Calculated properties

Crystal; Space group; Method; Remark; Magnetic moment per atom [Bohr magnetons per atom]
Ta7C6Bi2; P-3m1; r2SCAN meta-GGA; -; 0.00
CsAuC8; Pmmm; r2SCAN+rVV10; -; 0.00
Mg12O11(O2); Cmme; r2SCAN meta-GGA; -; 0.00
MnAu3Sn4; Cmce; r2SCAN meta-GGA; -; 0.00
CaFeHfSb2(PO4)6; R3; r2SCAN+U; the magnetic order is undecided; 0.11
TaV2Au2C2; P63/mmc; r2SCAN meta-GGA; -; 0.00
BaRe2P2; I4/mmm; r2SCAN meta-GGA; -; 0.00
Hf3WOs2N; Fd-3m; r2SCAN meta-GGA; -; 0.00